Computed values

DFT-PBEsol gives a Ge substitutional on In in YScInN3 [Pmmn] (site fraction 1/8) a substitution energy E_sub of 1.16 eV.
GAM predicts that Cu3Co2Pt4 [C2/m] (remark: doubtful: it includes the strain energy of another functional's geometry) has a formation energy of -0.04 eV per atom.